Calculations on AuInSn in F-43m with r2SCAN+D3(BJ) (remark: doubtful: it includes the strain energy of another functional's geometry) yield an enthalpy of formation of -0.19 eV per atom.